Rb2TlPaI8 in P-1 | r2SCAN+rVV10 | avg. Bader charge (Rb) 0.83 e | avg. Bader charge (Tl) 0.62 e | avg. Bader charge (Pa) 2.14 e | avg. Bader charge (I) -0.55 e
CsKAsP2 in Fmmm | r2SCAN+rVV10 | avg. Bader charge (Cs) 0.74 e | avg. Bader charge (K) 0.79 e | avg. Bader charge (As) -0.38 e | avg. Bader charge (P) -0.57 e